{"formula": "Sc5Co4Pd", "sg": "P4/mmm", "xc": "optB86b-vdW", "remark": "doubtful: it includes the strain energy of another functional's geometry", "heat of formation [eV per atom]": -0.51}
{"formula": "La-Rh-Zn compound La2Rh3Zn", "sg": "R-3m, No. 166", "xc": "HSE06", "heat of formation [eV per atom]": -0.85}
{"formula": "Ca-Ir-Zn-Ga compound Ca2Ir4ZnGa3", "sg": "P-4m2, No. 115", "xc": "optB88-vdW", "remark": "doubtful: it includes the strain energy of another functional's geometry", "heat of formation [eV per atom]": -0.57}
{"formula": "Hg4SnSeTe4", "sg": "Imm2, No. 44", "xc": "HSE06", "heat of formation [eV per atom]": -0.22}